Calculated properties

compound; space group; case; theory; calculated energy gap [eV]
GdScO2; R-3m; pressure: 12 GPa; HSE06 hybrid DFT; 0.00